DFT results

Crystal	Case	Theory	Remark	Harmonic wavenumber [cm-1]
(101)-oriented alpha-cristobalite SiO2 with 4.9 Q3 Si-OH surface sites per nm²	band of the torsion of OH bonded to Si (one mode per cell) at the reacting site before the step O-HfBr3* + H2S → O-HfBr2(SH)* + HBr (earlier: HfBr4 binds at O-H and loses Br as HBr), cell area 1.6 nm²	DFT (PBEsol)	such values missed their lab check in r2SCAN+rVV10	512